DFT results

crystal & space group & case & theory & remark & result & lab value \\
\hline
HfZrTi2Se8 & Pmm2 & - & CHGNet 0.3.0 (machine-learned potential) & - & volume 24.7 Å³ per atom & - \\
AlBiO$_{3}$ & #148 & +2.4% biaxial strain parallel to (0001), zero out-of-plane strain & r2SCAN+D4 & - & energy relative to the unstrained cell 13.75 meV/atom; mean in-plane stress, positive in tension 6.150 GPa & - \\
CrMoN$_{2}$ & #123 & - & SevenNet-l3i5 (machine-learned potential) & without LO-TO splitting & top optical phonon 487 cm⁻¹ & - \\
HfTi$_{3}$Si$_{3}$Ge & #6 & (010) biaxial strain, ε = +2.4% & rSCAN & - & volume 16.1 Å³ per atom & - \\
Li$_{2}$GeO$_{3}$ & #36 & (001) biaxial strain, ε = -1.6% & PET-MAD-S 1.6 (machine-learned potential) & - & energy relative to the unstrained cell 2.654 meV/atom; mean in-plane stress, positive in tension -2.617 GPa & - \\
As$_{4}$SSe$_{3}$I$_{4}$ & #6 & - & PBE+D3(BJ) & - & volume 27.6 Å³ per atom & - \\
CoNiCu & P3m1 & - & MACE-MPA-0 (machine-learned potential) & - & shear modulus (Hill average) 80.05 GPa; Young's modulus (Hill average) 207.9 GPa; elastic constant C11 303.8 GPa; elastic constant C12 122.8 GPa; elastic constant C13 90.77 GPa; elastic constant C33 333.1 GPa & - \\
TiSiO$_{4}$ & #216 & - & DFT-LDA & doubtful & hole mass (harmonic mean over directions) 1.627 m_e & - \\
TaO$_{2}$F & #123 & uniaxial strain ∥ [001]: -1.2% & DFT (PBE) & - & volume 15.3 Å³ per atom & - \\
Ag$_{12}$Sn$_{3}$Sb & #25 & uniaxial strain ∥ [100]: +0.5% & PET-OMat-S (machine-learned potential) & - & volume 19.6 Å³ per atom & - \\
BaAu$_{2}$Se$_{2}$ & #139 & - & DFT (PBEsol) & - & bulk modulus 68 GPa & - \\
SrHfCu$_{8}$Ge$_{2}$ & #65 & (010) biaxial strain, ε = -1.6% & PET-OMAD-S (machine-learned potential) & - & energy relative to the unstrained cell 4.885 meV/atom; mean in-plane stress, positive in tension -3.496 GPa & - \\
InAlO$_{3}$ & #160 & - & vdW-DF2 & - & calculated smallest direct gap 1.885 eV & - \\
Ni$_{2}$CdZnO$_{4}$ & #8 & - & MACE-MPA-0 (machine-learned potential) & not the ground state; doubtful: it relaxed to a cell whose proportions differ from the given one's by over 8% & bulk modulus 118 GPa & - \\
ordered SnSe$_{0.5}$Te$_{0.5}$ & #166 & applied [1$\bar{1}$00]–[0001] shear of +6.75% & HSEsol & - & calculated band gap 0.00 eV & - \\
ordered GaAs$_{0.5}$P$_{0.5}$ & #8 & uniaxial [001] strain of +2%, laterally clamped & AM05 & - & calculated smallest direct gap 0.961 eV & GaAs0.5P0.5 (alloy, F-43m): smallest direct gap 2.04 eV (polycrystal, 1e+17 carriers per cm³, 300 K, electroreflectance) \\
TiSn$_{3}$O$_{8}$ & #71 & - & DFT (PBE) & - & density 6.076 g/cm³; mean distance to the nearest neighbour 2.023 Å; lattice constant a 6.356 Å; lattice constant b 6.758 Å; lattice constant c 6.769 Å; mean distance from the Sn site to its 6 nearest neighbours 2.087 Å & - \\
GeSc$_{2}$S$_{2}$Te$_{2}$ & #44 & - & DFT (PBE) & doubtful: the gap is so narrow that the bands may be inverted & mean electron mass 0.71 electron masses & - \\
AlBN$_{2}$ & #115 & (001) biaxial strain, ε = -3.6% & DFT (PBEsol) & without LO-TO splitting & top optical phonon 990 cm⁻¹ & - \\
Zr3Ag4Ge2 & P-62m & -3% biaxial strain in the (0001) plane & DFT (PBE) & - & strain normal to the (0001) plane 4.353 % & - \\
Ga$_{6}$Al$_{2}$P$_{7}$As & #156 & (0001) biaxial strain, ε = +1.5% & DFT (PBEsol) & - & mean electron mass 0.18 electron masses & - \\
rock-salt ScN & #225 & (001) biaxial strain, ε = -2% & DFT (PBE) & - & lowest optical phonon at the zone centre (negative if imaginary) 237.2 cm⁻¹ & - \\
SrPbZr$_{2}$O$_{6}$ & #25 & - & DFT (PBE) & - & mean electron mass 0.66 electron masses & - \\
Fe$_{2}$PtPd & #25 & spin-polarized, FM & DFT (PBEsol) & - & lattice constant a 3.769 Å; lattice constant b 3.774 Å; lattice constant c 11.20 Å; density 12.92 g/cm³; mean distance to the nearest neighbour 2.625 Å & - \\